At the SCAN level, O4TiV (Imm2, orthorhombic) (remark: doubtful: it includes the strain energy of another functional's geometry) shows an E_f of -3.02 eV per atom.
At the DFT (LDA) level, GeSSnTe (Amm2, orthorhombic) shows an E_f of -0.36 eV per atom.
At the DFT (r2SCAN) level, NbSi4Ti2V (Pmmm, orthorhombic) shows an E_f of -0.42 eV per atom.
According to DFT-PBE, Ta2Br (C2/m) (remark: doubtful: it includes the strain energy of another functional's geometry) has an E_f of 0.17 eV per atom.
According to PET-OMat-S (machine-learned potential), Nb2PdSi4Zr (Pm, monoclinic) has an E_f of -0.51 eV per atom.
At the DFT (LDA) level, C2GePb3 (P3m1, trigonal) (remark: doubtful: it includes the strain energy of another functional's geometry) shows an E_f of 1.23 eV per atom.
According to DFT (LDA), CdMnTe2 (Pmn2_1, orthorhombic) (remark: not the ground state) has an E_f of -0.12 eV per atom.
According to PET-OMat-S (machine-learned potential), Cr2CsP2 (I4/mmm, tetragonal) has an E_f of -0.41 eV per atom.
At the DFT-PBE level, Ni4SiGe (P-6m2) (remark: doubtful: it includes the strain energy of another functional's geometry) shows an E_f of -0.37 eV per atom.
At the DFT (r2SCAN) level, Al2LaO6Y (P4/mmm, tetragonal) shows an E_f of -3.57 eV per atom.
At the SevenNet-l3i5 (machine-learned potential) level, chalcopyrite As2SnZn shows an E_f of -0.20 eV per atom. Experimentally, it has a formation enthalpy of -58.6 kJ/mol, or -0.152 eV/atom.
At the PET-OMat-S (machine-learned potential) level, InAlPSb (Pmm2) shows an E_f of 0.16 eV per atom.
According to MS2, BiCl2CuSe (Cmcm, orthorhombic) (remark: doubtful: it includes the strain energy of another functional's geometry) has an E_f of -0.53 eV per atom.
At the SevenNet-0 (machine-learned potential) level, As6In7P (R3m, rhombohedral) shows an E_f of -0.22 eV per atom.
At the DFT (r2SCAN) level, LiMg7 (P-6m2, hexagonal) (remark: doubtful: it includes the strain energy of another functional's geometry) shows an E_f of -0.01 eV per atom.
According to SCAN, rock-salt NZr (remark: doubtful: it includes the strain energy of another functional's geometry) has an E_f of -2.00 eV per atom. Measurements on NZr (Fm-3m) find a formation enthalpy of -368.2 kJ/mol (cubic, 298 K).
At the DFT (r2SCAN) level, GeNi3PdSi3 (Pm, monoclinic) (remark: doubtful: it includes the strain energy of another functional's geometry) shows an E_f of -0.41 eV per atom.
According to DFT-PBEsol, PdPt2Ni (Pmmm) (remark: doubtful: it includes the strain energy of another functional's geometry) has an E_f of -0.01 eV per atom.
At the MACE-MPA-0 (machine-learned potential) level, Sr2RuTaO6 (P4/mmm) shows an E_f of -2.58 eV per atom.
According to PW91, BrCs2I5Sn (I4mm, tetragonal) (remark: doubtful: it includes the strain energy of another functional's geometry) has an E_f of -1.10 eV per atom.
At the SevenNet-0 (machine-learned potential) level, HfMoN2 (Pmm2, orthorhombic) shows an E_f of -0.97 eV per atom.
At the DFT-PBE level, PbFCl-type BaFI shows an E_f of -2.97 eV per atom.
At the vdW-DF-C09 level, Nb3O8V (Cmmm, orthorhombic) (remark: doubtful: it includes the strain energy of another functional's geometry) shows an E_f of -2.79 eV per atom.
At the DFT (r2SCAN) level, AlB2Cr2 MAB phase (remark: doubtful: it includes the strain energy of another functional's geometry) shows an E_f of -0.38 eV per atom.
At the PET-OMAD-S (machine-learned potential) level, ZnTiRh2 (Fm-3m) shows an E_f of -0.77 eV per atom.
At the DFT-PBE level, cubic O3W (remark: doubtful) shows an E_f of -2.13 eV per atom. In experiments on it, the formation enthalpy is -843 kJ/mol (ReO3 type).
According to rSCAN, AgCuS (Cmcm, orthorhombic) (remark: doubtful: it includes the strain energy of another functional's geometry) has an E_f of -0.18 eV per atom.
According to MACE-MPA-0 (machine-learned potential), ordered Hf0.5Zr0.5Si2 (Amm2, orthorhombic) has an E_f of -0.62 eV per atom.
According to DFT-PBEsol, Cs2HgPBr6 (P4/mmm) has an E_f of -1.07 eV per atom.
According to revPBE, ordered Mg2Sn0.5Ge0.5 (P4/mmm, tetragonal) has an E_f of -0.20 eV per atom.
At the DFT-PBE level, Pb7S4Se3 (R-3m, rhombohedral) (R-3m ordering, 43% unlike pairs) shows an E_f of -0.56 eV per atom.
At the PBE+U level, GaInMn3O6 (Cm, monoclinic) shows an E_f of -2.05 eV per atom.